r2SCAN+D3(BJ) predicts that tetragonal AlGaBeSe₄ (I4̄, #82) has an orientationally averaged effective hole mass (harmonic average) of 0.436 mₑ. optB88-vdW predicts that cubic PdNa₂H₆ (Fm3̄m, #225) has an orientationally averaged effective hole mass (harmonic average) of 0.993 mₑ. r2SCAN+D3(BJ) predicts that monoclinic CdPbBr₂I₂ (C2/m, #12) has an orientationally averaged effective hole mass (harmonic average) of 0.833 mₑ. DFT (r2SCAN) predicts that orthorhombic Pt₂Cs₃FrH₄ (Amm2, #38) (remark: doubtful) has an orientationally averaged effective hole mass (harmonic average) of 1.265 mₑ. DFT-PBEsol gives CeNI (P4/nmm) an orientationally averaged effective hole mass (harmonic average) of 0.624 mₑ. DFT (r2SCAN) predicts that monoclinic Ac₂Cs₂Se₃S (Pm, #6) (remark: doubtful) has an orientationally averaged effective hole mass (harmonic average) of 0.732 mₑ. DFT-PBEsol predicts that Mg2ZrSO3 (Cm) (remark: doubtful) has an orientationally averaged effective hole mass (harmonic average) of 0.728 mₑ. TASK gives tetragonal AlAgMg₂Te₄ (I4̄2m, #121) an orientationally averaged effective hole mass (harmonic average) of 0.710 mₑ. DFT-PBEsol predicts that rhombohedral AlNaS₂ (R3̄m, #166) has an orientationally averaged effective hole mass (harmonic average) of 0.744 mₑ, a G_VRH of 41.88 GPa, a Hill Young's modulus EH of 102.9 GPa, a C11 of 142.2 GPa and a C12 of 40.32 GPa. r2SCAN+D3(BJ) gives LiSc2TaO6 (R3) (remark: doubtful) an orientationally averaged effective hole mass (harmonic average) of 2.994 mₑ. DFT (r2SCAN) predicts that hexagonal CuLaO₂ (P6₃/mmc, #194) (remark: doubtful: two programs disagree under PBEsol) has an orientationally averaged effective hole mass (harmonic average) of 2.095 mₑ. DFT (r2SCAN) gives BeZn2S3 (Imm2) an orientationally averaged effective hole mass (harmonic average) of 0.481 mₑ.